First-principles data

Li2TaNbFe2Sn2 (P-4m2), 1:1 superlattice by r2SCAN meta-GGA → harmonic mean of the directional hole effective masses 0.880 m_0
CsRbAgCuTe2 (P-6m2), 2:2 superlattice by TASK → harmonic mean of the directional hole effective masses 0.248 m_0
Ba3STeSe (P2/c), 2:2 superlattice by GGA-PBEsol → harmonic mean of the directional hole effective masses 0.464 m_0
BaHOCl (P63mc) by HSE06 hybrid DFT → harmonic mean of the directional hole effective masses 3.339 m_0
HfZrO4 (Pm), 1:1 superlattice by HSE06 hybrid DFT (remark: doubtful) → harmonic mean of the directional hole effective masses 2.703 m_0
SrCaGe2O6 (Pmma), 2 + 2 superlattice by r2SCAN meta-GGA (remark: doubtful) → harmonic mean of the directional hole effective masses 0.961 m_0
GaVO4 (I-4) by SCAN (remark: doubtful) → harmonic mean of the directional hole effective masses 3.950 m_0
Na2SrS2 (P-3m1) by r2SCAN meta-GGA (remark: doubtful) → harmonic mean of the directional hole effective masses 0.951 m_0